When Hg4SeTe3 [R-3m] is calculated with DFT-r2SCAN (remark: doubtful), the density of states within about 0.2 eV of the Fermi energy is 0.532 states/eV per atom. When Hf2Co [I4/mcm] is calculated with DFT-HSE06, the density of states within about 0.2 eV of the Fermi energy is 0.710 states/eV per atom. We ran LAK on TiAu2Sn [P4/mmm] and found that its density of states within about 0.2 eV of the Fermi energy is 0.691 states/eV per atom and its mean magnitude of the group velocity on the Fermi surface is 3.986 10⁵ m/s. We ran r2SCAN+SOC on AgCu2AsTe4 [I-42m] and found that its density of states within about 0.2 eV of the Fermi energy is 0.208 states/eV per atom.